When K3AgH4 (space group Imm2) is calculated with PET-MAD-S 1.6 (machine-learned potential), the E$_{f}$ is -0.1 eV per atom.
When Co2NiPd2Si10 (space group Immm) is calculated with DFT (PBEsol), the volume per atom is 14 Å³/atom.
We ran DFT (PBEsol) on As substituting for Sb in Ca6NiSb2 (space group P-62m) (1 in 12) and found that its substitutional energy is -0.1 eV.
When Cd3S2Te (space group Fdd2) is calculated with PET-MAD-S 1.6 (machine-learned potential), the E$_{f}$ is -0.7 eV per atom.
When AlPtCoTi (space group I$\bar{4}$m2) is calculated with DFT (r2SCAN), the lattice parameter a is 3.928 Å and the unit-cell edge length c is 7.030 Å.
When the (10-10) surface of Hf2AlB6 (space group P6/mmm) (9.2 Å film) is calculated with r²SCAN+SOC (remark: doubtful: it includes the strain energy of another functional's geometry), the surface energy σ is 3.4 J/m².
We ran DFT (r2SCAN) on the (10-10) surface of CaCd2 (space group P63/mmc) (15.4 Å film) and found that its surface energy σ is 0.7 J/m².
We ran rVV10 on a Sb-on-Se substitution (Sb$_{Se}$) (site 1 of 5) in HfSSe (space group P1) (on 1 of 10 sublattice sites) and found that its substitutional energy is 2.5 eV.
We ran PET-OMAD-S (machine-learned potential) on a Nb-on-Ti substitution (Nb$_{Ti}$) in Sn$_{3}$Ir$_{2}$Ti$_{3}$ (space group P$\bar{6}$2m) (on 1 of 9 sublattice sites) and found that its substitutional energy is 0.8 eV.
When the Ni$_{8}$Ta$_{5}$ (10$\bar{1}$1) surface (space group R$\bar{3}$m) (12.2-Å-thick slab) is calculated with vdW-DF3-opt2, the N(E) within ~0.2 eV of E$_{F}$ is 0.937 states/eV per atom.
We ran DFT (PBEsol) on CoCuCl$_{3}$Br (space group P1) (remark: doubtful) and found that its volume per atom is 25 Å³/atom.
When the (110) surface of YCrO4 (space group I41/amd) (10.0 Å film) is calculated with BLYP, the electron work function is 4.5 eV.
We ran OFR2 on a neutral vacant Ir site (Va$_{Ir}$) (next to 10 Ir and 2 Si) in Ir$_{7}$Si (space group Fm$\bar{3}$m) (32 atoms per supercell) (remark: doubtful: the k-mesh, or the interpolation on it, may be too coarse) and found that its N(E) within ~0.4 eV of E$_{F}$ is 0.830 states/eV per atom.
We ran DFT (r2SCAN) on the neutral Si self-interstitial (Si$_{i}$) in Ni$_{5}$ZrSi (space group P4/mmm) (28 atoms per supercell) and found that its maximum host-atom displacement is 0.076 Å.
We ran vdW-DF-cx on Na$_{2}$KP (space group Fm$\bar{3}$m) and found that its m$_{h}$* (harmonic average over directions) is 0.341 mₑ.
When TiGe$_{2}$ (space group Pnma) is calculated with rVV10, the N(E) within ~0.4 eV of E$_{F}$ is 0.372 states/eV per atom.
We ran DFT (PBEsol) on the (001) surface of Hf2TiO6 (space group P42/mnm) (4.7 Å film) and found that its CBM depth below vacuum is 2.0 eV.
When a neutral Mg vacancy in MgScHfFe (space group P4mm) (32-atom cell, from the pure elements) is calculated with PET-OMat-S (machine-learned potential), the formation energy is 1.4 eV.
When the (11-20) surface of MgScAu2Si2 (space group P-6m2) (4.2 Å film) is calculated with DFT (r2SCAN), the surface energy σ is 1.3 J/m².
When an Al-on-Zn substitution (Al$_{Zn}$) (site 2 of 3) in ordered Mg$_{0.5}$Zn$_{0.5}$Se (space group P1) (on 1 of 6 sublattice sites) is calculated with DFT (r2SCAN), the calculated widest band gap in the vicinity of the Fermi level is 2.228 eV and the calculated gap between the highest occupied and lowest unoccupied levels is 0.000 eV.
When AuLiP$_{2}$ (space group Cc) is calculated with AM05, the calculated gap between the highest occupied and lowest unoccupied levels is 0.178 eV.
When Pt$_{5}$Ti$_{5}$Ge$_{2}$Si$_{3}$ (space group Imm2) is calculated with WC (remark: doubtful: it includes the strain energy of another functional's geometry), the E$_{f}$ is -0.9 eV per atom.
When a neutral vacant Ca site (Va$_{Ca}$) (next to 3 Al, 6 Ca and 5 Mg) in AlMg$_{2}$Ca$_{3}$ (space group Cmmm) (36-atom supercell, elemental reference states) is calculated with DFT (PBEsol) (remark: doubtful), the formation energy is 1.4 eV.
When CaSrGeS$_{4}$ (space group Fdd2) is calculated with PET-OMat-S (machine-learned potential), the aggregate shear-wave velocity V$_{S}$ is 2.568 km s⁻¹ and the Debye temperature Θ$_{D}$ from the average sound velocity is 285.4 K.
When the Ag$_{2}$Ca$_{3}$F$_{8}$ (0 0 1) surface (space group P2/m) (9.6-Å-thick slab) is calculated with DFT (r2SCAN), the ionisation energy is 6.5 eV.
We ran BEEF-vdW on an As-on-Ge substitution (As$_{Ge}$) (next to 3 Hf and 6 Ru) in RuHfGe (space group Cc) (on 1 of 12 sublattice sites) (remark: doubtful: it includes the strain energy of another functional's geometry) and found that its substitutional energy is 0.0 eV.
When the (010) surface of Sr5N2S2 (space group C2/m) (4.9 Å film) is calculated with hybrid DFT (HSE06), the CBM depth below vacuum is 1.9 eV.
When Hf$_{5}$Te$_{8}$ (space group C2/m) is calculated with HSE12s, the N(E) within ~0.4 eV of E$_{F}$ is 0.381 states/eV per atom.
We ran HSEsol on the Ta$_{2}$TiGe$_{2}$ (1 0 0) surface (space group P4/mbm) (10.1-Å-thick slab) and found that its electron work function is 4.3 eV.
We ran DFT (PBEsol) on a neutral vacant Pd site (Va$_{Pd}$) in Pd$_{2}$Ca$_{2}$Sr (space group P4/mbm) (30-atom supercell, elemental reference states) and found that its formation energy is 1.3 eV.
We ran TASK on a two-dimensional structure of InAuTe$_{2}$ (space group Pccm) (4L) and found that its ionisation energy is 5.6 eV.
When a neutral Mg-on-Pd antisite defect (Mg$_{Pd}$) in PdMg$_{5}$ (space group P4/mmm) (24-atom supercell, Pd-rich conditions) is calculated with DFT (PBEsol), the formation energy is 2.1 eV.